| crystal | symmetry | system | method | result |
|---|---|---|---|---|
| NaLi4NBr2 | R-3m | (11-20) surface, 9.5 Å film | HSE12s | electron affinity 1.86 eV |
| hexagonal TaMo2CN2(11-20) surface | No. 187 | t_film = 5.8 Å | r²SCAN | surface energy per unit area 3.09 J/m^2 |
| Cs2NiPdC4N4Br2 | I4/mmm | - | optPBE-vdW | formation energy from the elements -0.43 eV per atom |
| tetragonal HoSF | No. 129 | - | HSE12s | magnetic moment per atom 1.33 μ_B/atom |
| RhIn2 | Fm-3m | (110) surface, 11.1 Å film | HSE | DOS within ~0.2 eV of EF 0.398 states/eV per atom |
| tetragonal SiS2 | - | Ge_Si center, 1/16 substitution | DSH | theoretical widest band gap in the vicinity of the Fermi level 4.952 eV; theoretical energy of the lowest unoccupied state relative to the highest occupied state 4.952 eV |
| Ga3AlN4 | R3m | S substituting for N (site 4 of 4), 1 in 16 | r2SCAN+D3(BJ) | substitution energy E_sub 2.91 eV |
| SrCaSn2Te4 | P2/m | Bi substituting for Sn (site 1 of 2), 1 in 8 | GGA-PBEsol | theoretical widest band gap in the vicinity of the Fermi level 0.830 eV; theoretical energy of the lowest unoccupied state relative to the highest occupied state 0.000 eV |